Computed values

Calculations on tetragonal ordered Ge0.5Si2.5N4 (space group I-4, tetragonal) (+3% (100) biaxial strain) with GFN1-xTB (tight binding) yield a total energy per atom referenced to zero strain of 16.45 meV atom⁻¹ and an average in-plane normal stress (+ tensile, − compressive) of 8.169 GPa.

With r2SCAN+D3(BJ), we obtain for tetragonal ordered Ga0.75Al0.25As (space group P-4m2, tetragonal) (+1% (001) biaxial strain) a total energy per atom referenced to zero strain of 1.727 meV atom⁻¹ and an average in-plane normal stress (+ tensile, − compressive) of 1.213 GPa.

Calculations on orthorhombic stannous oxide (SnO) (space group Pmn2_1, orthorhombic) (+1% equibiaxial strain in (010), other strain components zero) with PBE+D3(BJ)+SOC (remark: doubtful: it relaxed to a cell whose proportions differ from the given one's by over 8%) yield a total energy per atom referenced to zero strain of 0.914 meV atom⁻¹ and an average in-plane normal stress (+ tensile, − compressive) of 0.809 GPa.

With PET-OMAD-S+D3(BJ) (machine-learned potential), we obtain for a sheet of GaAsP2 (uniaxial strain of +1.5% parallel to the shortest primitive vector, no Poisson relaxation) a total energy per atom referenced to zero strain of 1.333 meV atom⁻¹ and a uniaxial membrane stress (negative in compression) of 0.972 N/m.

With DFT (r2SCAN), we obtain for cubic strontium disilicide (-1.5% (111) biaxial strain) a total energy per atom referenced to zero strain of 5.129 meV atom⁻¹ and an average in-plane normal stress (+ tensile, − compressive) of -2.360 GPa.

With GFN1-xTB (tight binding), we obtain for Ga2AsP (space group Cm) (+2% uniaxial strain along [001]) a total energy per atom referenced to zero strain of 3.414 meV atom⁻¹ and a uniaxial tensile stress (negative in compression) of 2.325 GPa.

With PET-MAD-S 1.6 (machine-learned potential), we obtain for trigonal CaMg2Sb2 (space group P-3m1, trigonal) (-1.2% (10-10) biaxial strain) a total energy per atom referenced to zero strain of 2.222 meV atom⁻¹ and an average in-plane normal stress (+ tensile, − compressive) of -1.032 GPa.

Calculations on trigonal Pb3Se2Te (space group P-3m1, trigonal) (+1.5% (0001) biaxial strain) with DFT (PBEsol) yield a total energy per atom referenced to zero strain of 2.782 meV atom⁻¹ and an average in-plane normal stress (+ tensile, − compressive) of 1.004 GPa.

Calculations on rhombohedral BTO (+1.5% (0001) biaxial strain) with MACE-MPA-0 (machine-learned potential) yield a total energy per atom referenced to zero strain of 5.112 meV atom⁻¹ and an average in-plane normal stress (+ tensile, − compressive) of 3.881 GPa.

Calculations on beta-zinc pyrovanadate (+3% (010) biaxial strain) with SevenNet-l3i5 (machine-learned potential) yield a total energy per atom referenced to zero strain of 8.625 meV atom⁻¹ and an average in-plane normal stress (+ tensile, − compressive) of 3.629 GPa.

With rigid-ion Morse (force field), we obtain for tetragonal Ba2ZrSnO6 (space group P4/mmm, tetragonal) (-2.4% (110) biaxial strain) a total energy per atom referenced to zero strain of 20.04 meV atom⁻¹ and an average in-plane normal stress (+ tensile, − compressive) of -9.809 GPa.

Calculations on cubic zinc sulphide (+1% equibiaxial strain in (001), other strain components zero) with DFT (PBE) yield a total energy per atom referenced to zero strain of 2.020 meV atom⁻¹ and an average in-plane normal stress (+ tensile, − compressive) of 1.590 GPa.

With rigid-ion Morse (force field), we obtain for ZnSiO3 (space group Cm) (-2% uniaxial strain along [001]) a total energy per atom referenced to zero strain of 1.641 meV atom⁻¹ and a uniaxial tensile stress (negative in compression) of -2.561 GPa.

With SevenNet-l3i5 (machine-learned potential), we obtain for rhombohedral Hf2V3N5 (space group R-3m, rhombohedral) (-0.8% (0001) biaxial strain) a total energy per atom referenced to zero strain of 1.225 meV atom⁻¹ and an average in-plane normal stress (+ tensile, − compressive) of -2.471 GPa.

With DFT (PBEsol), we obtain for monoclinic Cu2ScAlO4 (space group C2/m, monoclinic) (under uniaxial strain of +1% in the [010] direction, other dimensions fixed) a total energy per atom referenced to zero strain of 0.663 meV atom⁻¹ and a uniaxial tensile stress (negative in compression) of 2.295 GPa.

With PET-OMAD-S (machine-learned potential), we obtain for orthorhombic Ru5CuAl6 (space group Cmmm, orthorhombic) (under uniaxial strain of -3.6% in the [001] direction, other dimensions fixed) a total energy per atom referenced to zero strain of 16.66 meV atom⁻¹ and a uniaxial tensile stress (negative in compression) of -11.85 GPa.

With rigid-ion Morse (force field), we obtain for rhombohedral MgZnGe2O6 (space group R3, rhombohedral) (under uniaxial strain of -1.6% in the [11-20] direction) a total energy per atom referenced to zero strain of 2.388 meV atom⁻¹ and a uniaxial tensile stress (negative in compression) of -4.881 GPa.

Calculations on tetragonal ordered ZnTe0.5Se0.5 (space group P-4m2, tetragonal) (+1% equibiaxial strain in (100), other strain components zero) with Stillinger-Weber (force field) yield a total energy per atom referenced to zero strain of 2.650 meV atom⁻¹ and an average in-plane normal stress (+ tensile, − compressive) of 1.614 GPa.

With DFT (PBEsol), we obtain for rhombohedral InGaO3 (space group R-3, rhombohedral) (+1.2% (0001) biaxial strain) a total energy per atom referenced to zero strain of 3.497 meV atom⁻¹ and an average in-plane normal stress (+ tensile, − compressive) of 4.374 GPa.

Calculations on trigonal ordered Mg0.5Zn0.5O (space group P3m1, trigonal) (-0.5% (0001) biaxial strain) with rigid-ion Morse (force field) yield a total energy per atom referenced to zero strain of 0.293 meV atom⁻¹ and an average in-plane normal stress (+ tensile, − compressive) of -0.799 GPa.

With PET-MAD-S 1.6 (machine-learned potential), we obtain for orthorhombic K2Zn3P2Br2 (space group Ima2, orthorhombic) ([001], [100] shear strain component = +1.5%) (remark: doubtful) a total energy per atom referenced to zero strain of -1.625 meV atom⁻¹ and a shear stress of -0.210 GPa.

With DFT (PBEsol), we obtain for hexagonal ordered Ge0.25Si0.75 (space group P-6m2, hexagonal) (+0.75% (11-20) biaxial strain) a total energy per atom referenced to zero strain of 1.433 meV atom⁻¹ and an average in-plane normal stress (+ tensile, − compressive) of 1.486 GPa.

Calculations on rhombohedral ordered Ga0.5Al0.5P (space group R3m, rhombohedral) (+3.6% (0001) biaxial strain) with DFT (LDA) yield a total energy per atom referenced to zero strain of 30.21 meV atom⁻¹ and an average in-plane normal stress (+ tensile, − compressive) of 6.398 GPa.

Calculations on orthorhombic ordered In0.25Ga0.75As (space group Amm2, orthorhombic) (+1.5% (001) biaxial strain) with DFT (PBEsol) yield a total energy per atom referenced to zero strain of 3.013 meV atom⁻¹ and an average in-plane normal stress (+ tensile, − compressive) of 1.359 GPa.